According to SOGGA, the (100) surface of LaFe2PN (space group Cmcm) (3.7 Å film) has a D(E) averaged from about 0.2 eV below to about 0.2 eV above E_F of 0.832 states/eV per atom.
At the SOGGA level, Cs2CeBr6 (space group P-3m1) shows an average volume per atom of 36.1 Å³ per atom.
According to PET-OMat-S (machine-learned potential), Ba4AgIn (space group P4/mmm) has an average volume per atom of 46.3 Å³ per atom.
According to DFT-HSE06, a (001) slab of BaIrIn2 (space group Cmcm) (16.1 Å thin film) has a D(E) averaged from about 0.2 eV below to about 0.2 eV above E_F of 0.398 states/eV per atom.